Simulation summary

Crystal, Space group, Theory, Result
CdCsIBr2, P4/mmm, hybrid DFT (HSE06), theoretical minimum direct band gap 1.81 eV; theoretical band gap in the presence of spin-orbit coupling 1.11 eV
ScLiCs2Cl6, Fm-3m, hybrid DFT (HSE06), theoretical minimum direct band gap 5.42 eV; density 3.19 g/cm3; decomposition energy (negative if stable) 11 meV/atom
IrBaAs, P213, DFT (r2SCAN), density 8.94 g/cm3; decomposition energy (negative if stable) -37 meV/atom; energy of cohesion 4.93 eV per atom; DOS at the Fermi level 0.26 per eV per atom
Pb2BaBrF5, P4/nmm, DFT (r2SCAN), density 6.99 g/cm3; decomposition energy (negative if stable) -27 meV/atom; energy of cohesion 4.39 eV per atom
CdK6O4, P63mc, "r²SCAN with independent particles and HSE06's gap, where absorption reaches 1 per μm", optical absorption edge taken at α = 1 μm⁻¹ 3.05 eV
rutile MnF2, P42/mnm, "derived from harmonic phonons (r²SCAN+U, with PBEsol+U's Born charges)", r2SCAN+U lattice heat capacity per unit volume at 298 K in the harmonic approximation 2.76 MJ/(m³·K)
Cd2Pd2Ba, I4/mmm, DFT (r2SCAN), resistivity ρ at 300 K 12.7 μΩ·cm
NbRb2O2N, Cmce, r²SCAN+rVV10, density 4.14 g/cm3; decomposition energy (negative if stable) -14 meV/atom; energy of cohesion 5.11 eV per atom